DFT results

Compound; Space group; Case; Method; Remark; Result
the reaction AlHCl2* → AlCl2* + H* on Al-terminated RuAl(100); -; -; rev-vdW-DF2; -; "stretched Al-H bond length in the TS geometry (bond breaking) 3.63 Å; TS imaginary mode frequency with a frozen slab (absolute value) 293 1/cm; net charge on the adsorbate at the saddle point (Bader partitioning) -0.54 e; ΔZPE‡ (forward) -0.09 eV"
3C-silicon carbide; F-43m, #216; Li-for-C substitution; HSE06; a charge may not be stable; "transition level ε(3+/2+) measured from the VBM 1.35 eV; transition level ε(3+/2+) measured down from the CBM 0.88 eV; transition level ε(2+/+) measured from the VBM 1.52 eV; transition level ε(2+/+) measured down from the CBM 0.71 eV"
TiSi (titanium monosilicide); Pnma, #62; freestanding nanowire (growth direction [010], diameter 0.45 nm), Ti₂Si₂ per period, 4 atoms in total; PBEsol on rescaled r²SCAN geometries; a lower magnetic state may have been missed; density of states at the Fermi level 0.595 states/(eV atom)
w-AlN:Sc with Sc at 16.7% of cation sites; -; film orientation (0001), biaxial strain -1%, one Al₄₀Sc₈N₄₈ SQS, switching path: uniform, via layered hexagonal; LDA; -; Ps along c (ΔP/2) 129.8 μC/cm²